* Sc3S2 (R-3m), (11-20) surface, 3.6 Å film: GGA-PBEsol density of states within about 0.2 eV of the Fermi level 1.464 states/eV per atom
* SnGe<sub>2</sub> (Cmcm, #63), (0 0 1) face, H-terminated 13.7 Å slab: r²SCAN density of states within about 0.2 eV of the Fermi level 0.048 states/eV per atom
* Y2MgZn23 (Cm): r²SCAN lattice constant a 10.17 Å, lattice constant b 8.843 Å, lattice constant c 10.15 Å
* BiAu<sub>3</sub>Mg<sub>2</sub> (P4/mmm, #123), (1 0 1) face, film thickness 9.5 Å: GGA-PBEsol density of states within about 0.2 eV of the Fermi level 0.437 states/eV per atom
* GaMo<sub>2</sub>TiC<sub>2</sub> (P6<sub>3</sub>/mmc, #194), Cd replacing Ga, substituted fraction x = 1/8: HISS density of states within about 0.4 eV of the Fermi level 0.325 states/eV per atom
* HfPdCu (P4/mmm): r²SCAN energy of formation -0.54 eV/atom
* HgAg<sub>2</sub>GeSe<sub>3</sub>Te (Cm, #8), Cu replacing Ag, substituted fraction x = 1/8: GGA-PBEsol substitution energy -0.16 eV
* Hg<sub>2</sub>CdTe<sub>3</sub> (P3m1, #156), neutral Hg vacancy (site 1 of 4), pure-element reservoirs, 36-atom supercell: GGA-PBEsol (remark: doubtful) defect formation energy 1.56 eV
* Zr<sub>4</sub>HfCN<sub>4</sub> (I4mm, #107), Nb replacing Zr (site 3 of 4), substituted fraction x = 1/20: GGA-PBEsol substitution energy 1.42 eV
* Ga<sub>4</sub>Rh<sub>3</sub> (R-3m, #166), Au replacing Rh (14-fold site), substituted fraction x = 1/12: DFT-LDA (remark: doubtful: it includes the strain energy of another functional's geometry) substitution energy 1.11 eV
* Al<sub>7</sub>Ag<sub>3</sub>Y<sub>3</sub>Ge (P-1, #2), middle impurity pair: r²SCAN shortest distance between the two Ge atoms 4.018 Å
* SnNiY (P31m, #157), As replacing Sn, substituted fraction x = 1/9: r²SCAN lattice constant a 7.220 Å, lattice constant c 3.911 Å, mean distance from the doped site to its 4 nearest neighbours 2.648 Å, change in volume per atom -1.162 %
* ilmenite-type SnZnO<sub>3</sub>, Co replacing Zn, substituted fraction x = 1/8: PBEsol+DMFT largest lasting moment of a d shell in the paramagnet 2.884 μB, largest instantaneous moment of a d shell 2.906 μB
* SbAlTe<sub>3</sub> (P2<sub>1</sub>/m, #11), (0 1 0) face, film thickness 4.0 Å: SCAN ionization energy 5.64 eV
* SnNi (P6/mmm, #191): r2SCAN+rVV10 energy of formation -0.20 eV/atom; vs measured: SnNi (phase not stated): formation enthalpy -62.7 kJ/mol, or -0.325 eV/atom (298 K)
* FeSi-type AlPd, vanadium replacing Pd, 3.12% V-doped: HSE (remark: doubtful) density of states within about 0.4 eV of the Fermi level 0.192 states/eV per atom
* Sc2SbTe (R3m), (11-20) surface, 4.0 Å film: MS0 density of states within about 0.2 eV of the Fermi level 0.904 states/eV per atom
* VWNb<sub>2</sub>S<sub>8</sub> (Pmm2, #25), neutral S vacancy (site 3 of 4), 24 atoms per supercell: rVV10 density of states within about 0.4 eV of the Fermi level 0.597 states/eV per atom
* monoclinic ordered Rb2Te0.5S0.5Se2 (No. 8): r²SCAN transverse speed of sound in a polycrystal 1.477 km/s, elastic Debye temperature 149.4 K
* In<sub>2</sub>IrLa (Cmcm, #63): rev-vdW-DF2 (remark: doubtful: it includes the strain energy of another functional's geometry) energy of formation -0.51 eV/atom
* RuV<sub>8</sub> (I4/mmm, #139), (1 1 0) face, film thickness 12.6 Å: r²SCAN work function 4.88 eV
* TaLaBa<sub>2</sub>O<sub>6</sub> (R-3, #148), Sn replacing La, substituted fraction x = 1/4: r2SCAN+D3(BJ)-ATM (remark: doubtful: it includes the strain energy of another functional's geometry) substitution energy 6.16 eV
* ZnHg<sub>3</sub>Te<sub>4</sub> (R3m, #160), (11-20) face, film thickness 4.5 Å: N12 theoretical band gap 1.54 eV
* Fe2Co2Pd, (101) film, about 11 Å thick (on the ordered crystal's own axes): GGA-PBEsol net moment 1.84 μB/atom
* Zn<sub>2</sub>PN<sub>3</sub> (Cmc2<sub>1</sub>, #36), Sn replacing Zn, substituted fraction x = 1/12: r²SCAN substitution energy 3.99 eV
* Ti<sub>6</sub>N<sub>2</sub>O (P-31m, #162): PBEsol+DMFT largest lasting moment of a d shell in the paramagnet 0.111 μB, largest instantaneous moment of a d shell 1.550 μB
* β-AuTi<sub>3</sub>, Sc replacing Au, substituted fraction x = 1/8: GGA-PBEsol density of states within about 0.4 eV of the Fermi level 1.196 states/eV per atom
* SnZnCa (F-43m, #216), (1 1 0) face, film thickness 7.0 Å: GGA-PBEsol (remark: doubtful) work function 3.86 eV
* PdTa (P4/nmm, #129), Cd replacing Ta, substituted fraction x = 1/16: HSE density of states within about 0.4 eV of the Fermi level 0.361 states/eV per atom
* Ti<sub>2</sub>HfSb, thin film exposing the (001) face, ≈8-Å-thick layer with the outermost Ti substituted by Ta, indices in the ordered crystal's lattice basis: HISS density of states within about 0.2 eV of the Fermi level 0.594 states/eV per atom
* β-KBH<sub>4</sub>, (0 0 1) face, film thickness 6.5 Å: HSE electron affinity 0.67 eV
* TaInO<sub>4</sub> (C2/m, #12), (0 0 1) face, film thickness 6.6 Å: HSEsol ionization energy 9.13 eV